First-principles data

With LAK on r²SCAN geometries, we obtain for a Ga atom (bonded to 4 O; 3.56 Å from the defect) at interstitial H (charge +1; as a hydroxyl; nearest metals Zn at 2.4 Å, Zn at 2.6 Å, In at 2.7 Å, Ga at 3.0 Å and In at 3.0 Å) in non-crystalline InGaZnO$_4$ formed by cooling at 270 kelvin per picosecond (remark: such values missed their lab check; a learned potential made the glass; includes a lasting rearrangement of the glass) a quadrupole interaction constant C_Q of the ⁷¹Ga nucleus of -21.8 MHz.
With ωB97M-V//ωB97X-D3(BJ), we obtain for the gas-phase dissociation AlH(SMe) → AlH + SMe (remark: not checked against measurements) a bond strength (BDE, 0 K) of 2.23 eV.
With one-shot HSE06 on r²SCAN+rVV10 orbitals and geometries, we obtain for a free-standing (111) slab of cubic (Fm-3m) ZrO$_2$ with 8 cation layers (bare slab, symmetry preserved) (remark: not checked against measurements; keeps its phase only while its symmetry is held; the k-mesh can miss a band edge) an ionisation potential averaged over the two faces of 7.90 eV, an electron affinity referenced to the mean vacuum level of the two surfaces of 2.74 eV and a calculated E$_g$ (counting any surface states) of 5.16 eV.
Calculations on Ni interstitial migration in α-alumina in #167 (path: the lowest for long-range travel, charge 0) with HSE06 (remark: not checked against measurements) yield a migration energy ΔE$_m$ of 1.54 eV, a ΔV$_m$ (> 0 if the migration barrier rises under compression) of 5.1 Å^3, a strain derivative of the migration barrier for biaxial strain in the (001) plane (tensile positive) of -194 meV/%, a lowest (signed) strain coefficient of the migration energy among orientations, under uniaxial tension along [100] of -117 meV/% and an upper limit over orientations of the slope of hopping barrier versus tensile strain, uniaxial loading along [100] of -11 meV/%.
With r²SCAN, we obtain for an O atom (bonded to 3 In; 2.62 Å from the defect) at interstitial H (charge -1; as H on metal; nearest metals In at 1.9 Å, In at 1.9 Å, Zn at 3.0 Å, Ga at 3.3 Å and In at 3.4 Å) in amorphous 2:2:1 indium-gallium-zinc oxide (remark: such values missed their lab check; a learned potential made the glass; usually not the lowest form at this charge) a nuclear quadrupole coupling constant C_Q of ¹⁷O of 4.85 MHz and a η$_Q$ of 0.35.
Calculations on the gas-phase reaction MoOBr4 + H2 → Mo(O)HBr3 + HBr with PBE0-D3(BJ) (remark: not checked against measurements) yield an enthalpy of activation at 298 K (one step, relative to separated reactants) of 105.2 kJ mol⁻¹ and a single-step activation entropy from isolated reactants at T = 298 K, p = 1 bar of -113 J/(mol K).
Calculations on the elementary step CHC(O)CHCO* + * → OCCHCO* + CH* on Co(0001) with harmonic transition-state theory on r²SCAN+rVV10//rev-vdW-DF2 (remark: the same calculation in rev-vdW-DF2 missed its lab check on barriers) yield a log10(k$_1$/s⁻¹), forward step, T = 200 °C of 9.7, a log10(k$_1$/s⁻¹), forward step, T = 300 °C of 10.4, a log10(k$_1$/s⁻¹), forward step, T = 400 °C of 10.8 and a log10 of the backward rate constant in site⁻¹ s⁻¹ at 300 °C and unit coverages of 9.1.
Calculations on H-adsorbed AlN(10$\bar{1}$0) (θ = 6.5 H/nm², initially adsorbate-free surface) (0.93 nm² slab cell) with r²SCAN+rVV10 (remark: from a provisional projection) yield an initial-state average ICOHP of the back bonds to Al left unbroken, for surface N that gains 1 added H neighbours of -6.81 eV and a mean ICOHP of the intact N–Al back bonds after modification, for surface N bonded to 1 added H of -5.44 eV.
Calculations on the gas-phase dissociative electron attachment e⁻ + MoCl3(NCMe)2 → MoCl3(NCMe)⁻ + MeCN (NCMe: acetonitrile) with r²SCAN-D4//ωB97X-D3(BJ) (remark: not checked against measurements) yield an E$_{th}$ (thermochemical, 0 K) of -1.06 eV.
With HSE06 ΔSCF, we obtain for an O atom (bonded to 2 Si at 1.63 Å with an angle of 128°; 5.2 Å into the amorphous SiO2 from the interface at the Si face (0001) of 4H-SiC) in a stack of 4H-SiC/SiO$_2$ heterostructure formed on the polar faces (model no. 2) (remark: atoms' shifts narrowly missed their lab check; one small model of the interface) an oxygen 1s binding energy minus its average over the interior of the amorphous SiO$_2$ layer of 0.28 eV.
Calculations on C on O's site next to interstitial H in bixbyite In2O3 in Ia-3 (charge +1, C1 symmetry) with HSE06 at r²SCAN's lattice yield a bond length r(H–C) in the defect centre of 1.107 Å.
With r²SCAN+rVV10, we obtain for a polar o-phase (Pca21) Hf$_{0.5}$Zr$_{0.5}$O$_2$ (001) film with 6 layers of metal ions and vacuum on both sides (1×2 slab, polar along c, layer-by-layer Hf/Zr ordering, each 53 Å² cell carrying 1 added OH⁻ on its positive face and as many H⁺ on its negative face) (remark: not checked against measurements; sensitive to the arrangement of H; the k-mesh can miss a band edge) a bulk-referenced electron affinity (positive polarization face) of 3.48 eV and an electron affinity from the bulk CBM at the negative polar surface of 2.45 eV.